Computed values

## Ti (Fm-3m), (001) surface, 8.2 Å film
DFT (PBEsol) results
surface energy: 1.8 J/m2
measured: Ti (phase not stated): mean surface energy 1.7 J/m² (high temperature, printed temperature unit doubtful)

## NiCoAs2(11-20) (P-3m1, #164), thickness t = 5.4 Å
DFT (PBE) results
surface energy: 1.1 J/m2

## ordered InP0.4As0.2Sb0.4(11-20) (R3m, #160), thickness t = 8.7 Å
r²SCAN+rVV10 results
remark: doubtful: it includes the strain energy of another functional's geometry
surface energy: 0.6 J/m2

## BaSiN2(001) (Cmce, #64), thickness t = 7.6 Å
DFT (PBEsol) results
surface energy: 1.5 J/m2